compound  space group  case  method  remark  result  observed
Sc3B2N3  Cmmm  -  PBEsol, Reuss's bound at 300 K  -  Reuss-averaged bulk modulus at 300 K (PBEsol) 200 GPa  -
Sr2ZnN2  I4/mmm  temperature: 300, doping: 20  a constant relaxation time in r2SCAN with spin-orbit coupling  -  CRTA Seebeck coefficient α at an n-type carrier density of 10²⁰ cm⁻³ and 300 K -149 uV/K; thermopower at 300 K for hole doping of 10²⁰ cm⁻³ within the constant scattering time approximation 224 uV/K  -
KIO3  Pnma  -  r2SCAN  -  magnetization M 0.00 μ_B/atom  -
Ba(N3)Cl  P21/m  gap: HSE06, wavelength: 589, thickness: 500  r2SCAN+rVV10  -  calculated E_P at the smallest direct gap 1.26 eV  -
RuZn  Pm-3m  -  r2SCAN  -  heat of formation 0.09 eV/atom  -
VWP2  P63/mmc  -  r2SCAN  -  calculated energy band gap 0.00 eV  -
ThSiS  I4/mmm  -  r2SCAN  -  magnetization M 0.00 μ_B/atom  -
LiTm2PS2  R3m  -  r2SCAN  -  density 5.63 g cm⁻³; E_compound − E_competing phases 27 meV atom⁻¹  -
CaO  P63/mmc  -  r2SCAN  -  heat of formation -3.08 eV/atom  CaO (lime, Fm-3m): formation enthalpy -635.09 kJ/mol (298 K, calorimetry)
ReBe2  P63/mmc  -  PBEsol  -  Allen–Dynes logarithmic average frequency 25.3 meV; London penetration depth λ_L in the clean limit 42 nm; intrinsic coherence length ξ_0 628 nm; product λ⟨ω²⟩ of EPC constant and mean square phonon frequency 586 meV²  -
ScNb2AlC2  P63/mmc  -  r2SCAN  -  magnetization M 0.00 μ_B/atom  -
Rb2Li2HfSe4  C222  -  r2SCAN  -  E_compound − E_competing phases 17 meV atom⁻¹  -
Na2TaVO6  R3  -  DD-r2SCANH with spin-orbit coupling  -  E_g^dir − E_g (DD-r2SCANH) 0.03 eV  -
PrPd2In  P63/mmc  -  r2SCAN+rVV10  -  volume per atom 21.2 Å3/atom  -
LaRuIrBe2  I-4m2  -  PBEsol  -  electron-phonon resistivity at 300 K 58.4 μΩ-cm  -
Sc2MoN4  Fd-3m  -  HSE06  -  calculated smallest direct gap 1.69 eV  -
ErTaO4  I41/amd  -  HSE06  4f levels left out  calculated energy band gap 6.05 eV  -
Sc5Tl3  I4/mcm  -  r2SCAN  -  Fermi velocity 1.79 10⁵ m/s  -
Tl2SiF6  Fm-3m  -  the Bethe-Salpeter equation (on r2SCAN's bands)  -  BSE binding energy of the lowest singlet exciton 0.897 eV; E(first bright exciton) − E(S_1) 0.000 meV; splitting between the lowest singlet and the first non-dark singlet 0.000 meV; first bright exciton's total oscillator strength 12.73 per nm³; polarization-maximized oscillator strength of the lowest bright excitonic transition 12.7 per nm³; E(S_1) − E(T_1) 1014.4 meV  -
AcTe3S  P4/nmm  -  vdW-DF-cx  -  volume per atom 30.3 Å3/atom  -
AuSe2  P-3m1  -  r2SCAN+rVV10  -  signed spin polarisation of the current (majority +, minority −) 0.0 %; square root of the Fermi-surface average of v_F² 10.07 10⁵ m/s; smallest unscreened plasma frequency for any polarisation direction 7.63 eV; resistivity × mean free path (ρλ) 8.5 10⁻¹⁶ Ω m²; minimum ρλ over the transport axes 7.8 10⁻¹⁶ Ω m²; product of bulk resistivity and mean free path along the least favourable axis 8.9 10⁻¹⁶ Ω m²  -
TiCoIrBe  F-43m  -  r2SCAN, from the Fermi surface  -  directionally averaged Drude plasma energy 1.18 eV  -
Ba2(O2)F2  C2/m  gap: HSE06  the Bethe-Salpeter equation (on r2SCAN's bands)  -  BSE binding energy of the lowest singlet exciton 1.299 eV; E(S_1) − E(T_1) 991.8 meV  -
Rh3Pt7H2  R-3m  -  r2SCAN  -  density 18.13 g cm⁻³; E_compound − E_competing phases 41 meV atom⁻¹; atomization energy per atom 5.05 eV/atom; total density of states (TDOS) at E_F 1.18 per eV per atom  -
K4S3Cl2  Pmn21  -  at 0 K, r2SCAN+rVV10  -  largest linear electro-optic coefficient at constant strain 13.04 pm/V; largest product of refractive index cubed and clamped Pockels coefficient 76.4 pm/V; maximum clamped electro-optic figure of merit n³r/ε (ε along the field) 11.47 pm/V  -
InOBr  Pmmn  -  G₀W₀@r2SCAN (with r2SCAN's spin-orbit coupling added)  -  smallest direct bandgap in single-shot GW (G₀W₀) with spin–orbit effects 4.23 eV; calculated G0W0+SOC direct–fundamental gap difference 0.13 eV  -
RbBO2  R-3c  -  r2SCAN+rVV10  -  density 3.41 g cm⁻³; E_compound − E_competing phases -43 meV atom⁻¹; atomization energy per atom 5.68 eV/atom  -
LiPb2Br5  C2/c  -  DD-r2SCANH with spin-orbit coupling  -  E_g^dir − E_g (DD-r2SCANH) 0.11 eV  -
beta-Be(OH)2  -  -  r2SCAN+D3  -  calculated smallest direct gap 5.99 eV  -
Sn2MoS2  P-6m2  -  r2SCAN+rVV10  -  volume per atom 21.7 Å3/atom  -
Li2CaSiO4  Cm  -  r2SCAN, of the electrons alone, at long wavelengths  -  refraction index 1.685; birefringence 0.006  -
NiSiSe  Pca21  -  r2SCAN  -  high-frequency relative permittivity 23.85  -